- NbPt₂Ag (P4/mmm): PBEsol (remark: without LO-TO splitting) ω_max(Γ) 225 cm^-1
- Fe₂Pd₃Au (P4/mmm): SevenNet-l3i5 (machine-learned potential) elastic stiffness coefficient c44 57.17 GPa, ν (Hill average) 0.382, aggregate compressional wave velocity VP 4.670 km/s, transverse sound velocity vt of the polycrystalline aggregate 2.044 km/s, elastic-constant Debye temperature TD 278.8 K
- NiTe2 (Pa-3): PBEsol aggregate compressional wave velocity VP 4.226 km/s, transverse sound velocity vt of the polycrystalline aggregate 2.219 km/s, elastic-constant Debye temperature TD 268.0 K
- CdBi2Te2Se2 (C2): r²SCAN-L calculated smallest valence-to-conduction band gap at the same k-point 0.914 eV
- SrLaAgSe₃ (C2/m): r2SCAN ε(0) 15.8
- Mo8SiGe3 (P422): PET-MAD-S 1.6 (machine-learned potential) ΔHf -0.06 eV atom⁻¹
- 2H-BaNiO₃, uniaxial ε_[0001] = -3%, ε⊥ = 0: SevenNet-0 (machine-learned potential) (remark: without LO-TO splitting) ω_max(Γ) 555 cm^-1
- Mg₃Sb₂O₈ (R3̄m): OFR2 V/N 11.9 Å³/atom
- Sr₂HfZrO₆ (Cm): SevenNet-0 (machine-learned potential) modulus of rigidity (Hill average) 42.61 GPa, Young's modulus (Voigt–Reuss–Hill average) 112.4 GPa, max. Γ phonon freq. (computed cell) 637.5 cm^-1, alloy formation enthalpy from the C2/m parent compounds SrZrO₃ and SrHfO₃ -0.081 meV/atom, ν (Hill average) 0.319, aggregate compressional wave velocity VP 5.287 km/s
- Rb3TaTe2Po2 (Fmm2): r²SCAN+D3(BJ)-ATM electron effective mass m* 0.88 m_0
- Hf₃InN₄ (Pm3̄m): r2SCAN V/N 11.9 Å³/atom
- InGaAl₂P₄ (Cm), (001) biaxial strain, ε = -1.5%: MS1 E(ε) − E(0) 5.003 meV/atom, mean in-plane stress (negative in compression) -2.413 GPa
- InNbO₄ (I4₁/a): HSE06 calculated smallest valence-to-conduction band gap at the same k-point 3.945 eV
- Rb₂InBiI₆ (R3): PET-OMAD-S (machine-learned potential) ΔHf -1.01 eV atom⁻¹
- Sr₂LaNbO₆ (I4/m): AM05 (remark: doubtful) harmonic mean of the directional hole effective masses 2.284 m_0
- Ta₂Ru (I4/mmm): PBEsol in-plane ρλ product 7.021 10⁻¹⁶ Ω m², bulk resistivity × MFP, c direction 10.91 10⁻¹⁶ Ω m²
- In₄Al₂N₃P₃ (C222): PBEsol lowest q = 0 optical phonon frequency ν_opt (minus sign if imaginary) 70.32 cm^-1
- Sr2ZnCdO2Se2 (Cm): DD-r²SCANH calculated smallest valence-to-conduction band gap at the same k-point 3.501 eV
- HfNbCS (P6̄m2): r2SCAN density of states N(E) averaged over approximately EF ± 0.2 eV 0.324 states/eV per atom
- Ca₆MgCd₃In₂ (I4mm), same cell size and shape as Ca₆MgCd₃Al₂: HSE06 density of states N(E) averaged over approximately EF ± 0.4 eV 0.472 states/eV per atom
- ordered TiIn₀.₅Al₀.₅ (I4̄m2): PBEsol density of states N(E) averaged over approximately EF ± 0.2 eV 0.527 states/eV per atom, avg. Fermi velocity vF 2.536 10⁵ m/s, modulus of rigidity (Hill average) 52.36 GPa, Young's modulus (Voigt–Reuss–Hill average) 135.9 GPa, elastic stiffness coefficient c11 158.8 GPa, elastic stiffness coefficient c12 137.3 GPa
- YAu2Mg2 (I4/mmm), on the lattice of YAu2Al2: optB88-vdW density of states N(E) averaged over approximately EF ± 0.2 eV 0.541 states/eV per atom
- Ba₂HfPdO₆ (Fm3̄m): rSCAN (remark: doubtful) electron effective mass m* 0.42 m_0
- Mo₈Pd (I4/mmm): PBEsol density of states N(E) averaged over approximately EF ± 0.2 eV 0.962 states/eV per atom, modulus of rigidity (Hill average) 81.88 GPa, Young's modulus (Voigt–Reuss–Hill average) 222.5 GPa, elastic stiffness coefficient c11 353.9 GPa, elastic stiffness coefficient c12 233.0 GPa, elastic stiffness coefficient c13 190.9 GPa
- ordered Mg₀.₅Zn₁.₅Pd (P6/mmm): rev-vdW-DF2 calculated energy band gap 0.00 eV
- Ir₂PtAl₄ (R3̄m): PBEsol V/N 14.9 Å³/atom
- Cd₂HgSeTe₂ (Imm2): HSE06 calculated energy band gap 0.85 eV
- ordered CdSe₀.₁₂₅Te₀.₈₇₅ (P4̄m2): PBEsol ΔHf -0.40 eV atom⁻¹
- Rb₂CdZnSb₂ (P6̄m2): PBEsol B0 25 GPa
- CsMgAgTe₂ (I4̄m2): PET-OMAD-S+D3(BJ) (machine-learned potential) lowest q = 0 optical phonon frequency ν_opt (minus sign if imaginary) 53.24 cm^-1, mean phonon thermal conductivity κph at a temperature of 300 K 1.002 W/m·K, κL perpendicular to c at 300 K 1.167 W/m·K, lattice thermal conductivity parallel to c (300 K) 0.673 W/m·K, lattice thermal conductivity (κxx + κyy + κzz)/3 at 300 K with one isotope per element 1.019 W/m·K
- Mg2Cd4S3Se3 (P3m1), at 1.5 GPa: r2SCAN V/N 25.5 Å³/atom
- Al₂B₄N₃P₃ (C222): PET-OMAD-S (machine-learned potential) modulus of rigidity (Hill average) 119.5 GPa, Young's modulus (Voigt–Reuss–Hill average) 293.1 GPa, ν (Hill average) 0.226, aggregate compressional wave velocity VP 10.32 km/s, transverse sound velocity vt of the polycrystalline aggregate 6.138 km/s, elastic-constant Debye temperature TD 935.2 K